Simulation summary

an Ge atom dissolved interstitially in amorphous ZrO2 (for q = +2, averaged over cells with only the lowest-energy site of each counted) was studied in DFT-r2SCAN (remark: this method missed its lab check; a learned potential made the glass), where its distance from Ge to its nearest atom equals 1.87 Å. Within DFT-r2SCAN, Ge_Si at the Si core of the basal-plane 90° Shockley partial dislocation in SiC (space group P6_3mc) (4H polytype, Burgers vector 1/3⟨1-100⟩, line along ⟨11-20⟩, glide plane (0001), core structure: glide set, with the double-period reconstruction, one defect per 12.3 Å of line) is found to have a distance from Ge to its nearest atom (in the bulk, charge 0) of 1.95 Å, a Löwdin charge of Ge (in the bulk, charge 0) of 0.89 e and a relaxation volume (in the bulk, charge 0) of 3.0 Å³. Ge substituting for Ga at an a-type threading edge dislocation (TED) in GaN (space group P6_3mc) (Burgers vector 1/3⟨11-20⟩, line along [0001], glide plane (1-100), core structure: 8 ring, one defect per 10.4 Å of line) was studied in DFT-r2SCAN, where its distance from Ge to its nearest atom (in the bulk, charge +1) equals 1.88 Å and its Löwdin charge of Ge (in the bulk, charge +1) equals 1.26 e.